crystal & system & functional & remark & result \\
\hline
threefold-coordinated Si atom bonded to two Ge and one Si close to the interface between a HfO2/SiO2 bilayer and Si0.75Ge0.25(001) epitaxially strained to Si & 0.6 Å into the Si0.75Ge0.25 from interface 4, the lower (001) face of Si0.75Ge0.25 against SiO2, total charge +1, reaction: Si-H → H in one of that atom's back bonds & r²SCAN + harmonic transition-state theory & one path at one site in one model; a carrier stays in the bands, so the reacting atoms have another charge; only H's modes are counted; no tunnelling; the same calculation in HSE06 missed its lab check & factor by which the forward reaction is faster with hydrogen than with deuterium at 125 °C 1.8; factor by which the forward reaction is faster with hydrogen than with deuterium at 400 °C 1.6; reverse H/D kinetic isotope effect at 125 °C 1.3; reverse H/D kinetic isotope effect at 400 °C 1.4 \\
a C dangling bond (backed by three C, a C on a Si site of the top layer) near the interface of SiO2 on the polar faces of 4H-SiC (model 4) & 0.9 Å into the 4H-SiC from interface 1, the Si face, (0001), of 4H-SiC against SiO2, total charge 0, reaction: C-H + NH3 → C-NH2 + H2 & r²SCAN + harmonic transition-state theory & one path at one site in one model; the bonds that change differ from those named; only H's modes are counted; no tunnelling; not checked against measurements & factor by which the forward reaction is faster with hydrogen than with deuterium at 125 °C 13.1; factor by which the forward reaction is faster with hydrogen than with deuterium at 400 °C 4.3; reverse H/D kinetic isotope effect at 125 °C 2.5; reverse H/D kinetic isotope effect at 400 °C 2.2 \\
model 3 of the SiO2/Si(001) interface & Si dangling bond (backed by three Si, a centre of the Pb family) near the interface, 0.9 Å into the Si from interface 1, total charge 0, reaction: Si-H + H′2 → Si-H′ + HH′ & r²SCAN + harmonic transition-state theory & one path at one site in one model; only H's modes are counted; no tunnelling; the same calculation in HSE06 missed its lab check & factor by which the forward reaction is faster with hydrogen than with deuterium at 125 °C 2.6; factor by which the forward reaction is faster with hydrogen than with deuterium at 400 °C 2.2; reverse H/D kinetic isotope effect at 125 °C 2.7; reverse H/D kinetic isotope effect at 400 °C 2.3 \\
O vacancy near the interface of the (001) face of monoclinic HfO2 on amorphous SiO2 & 6.0 Å into the amorphous SiO2 from interface 1, total charge 0, reaction: Si-Si + HF → Si-F + H-Si & r²SCAN + harmonic transition-state theory & one path at one site in one model; only H's modes are counted; no tunnelling; not checked against measurements & factor by which the forward reaction is faster with hydrogen than with deuterium at 125 °C 3.6; factor by which the forward reaction is faster with hydrogen than with deuterium at 400 °C 2.3; reverse H/D kinetic isotope effect at 125 °C 2.3; reverse H/D kinetic isotope effect at 400 °C 1.8 \\
C dangling bond back-bonded to three Si atoms near the Al2O3/4H-SiC(0001) interface & 0.9 Å into the 4H-SiC from interface 2, the C face, (000-1), of 4H-SiC against Al2O3, total charge 0, reaction: C-H → bare C + H on a nearby anion & r²SCAN + harmonic transition-state theory & one path at one site in one model; a higher saddle may be missing; only H's modes are counted, with one too many at the saddle; no tunnelling; the same calculation in HSE06 missed its lab check & factor by which the forward reaction is faster with hydrogen than with deuterium at 125 °C 0.8; factor by which the forward reaction is faster with hydrogen than with deuterium at 400 °C 0.9; reverse H/D kinetic isotope effect at 125 °C 0.9; reverse H/D kinetic isotope effect at 400 °C 0.9 \\
Si dangling-bond defect of the Si_2O≡Si type near the interface of Al2O3 on Si(001) & 0.6 Å into the Si from interface 1, the upper (001) face of Si against Al2O3, total charge 0, reaction: among the atoms of Si-H + HCl, a step that breaks Si-H and O-H and forms Si-Cl, Al-O and H-H & r²SCAN + harmonic transition-state theory & one path at one site in one model; a more direct path may be much lower; only H's modes are counted; no tunnelling; not checked against measurements & factor by which the forward reaction is faster with hydrogen than with deuterium at 125 °C 2.3; factor by which the forward reaction is faster with hydrogen than with deuterium at 400 °C 1.8 \\
threefold-coordinated Ge atom with one dangling bond and three Ge neighbours, near the interface between GeO2 and Ge(001) & 0.9 Å into the Ge from interface 1, total charge 0, reaction: Ge-H → bare Ge + H on a nearby anion & r²SCAN + harmonic transition-state theory & one path at one site in one model; only H's modes are counted; no tunnelling; not checked against measurements & factor by which the forward reaction is faster with hydrogen than with deuterium at 125 °C 2.3; factor by which the forward reaction is faster with hydrogen than with deuterium at 400 °C 1.8 \\
interfacial Ge dangling bond (Si₂Ge back-bonds) at SiO2 on unstrained Si0.5Ge0.5(001) & 1.4 Å into the Si0.5Ge0.5 from interface 1, total charge +1, reaction: Ge-H + H in a bond of the channel → bare Ge + H2 & r²SCAN + harmonic transition-state theory & one path at one site in one model; only H's modes are counted; no tunnelling; the same calculation in HSE06 missed its lab check & factor by which the forward reaction is faster with hydrogen than with deuterium at 125 °C 2.5; factor by which the forward reaction is faster with hydrogen than with deuterium at 400 °C 1.8; reverse H/D kinetic isotope effect at 125 °C 3.0; reverse H/D kinetic isotope effect at 400 °C 2.4 \\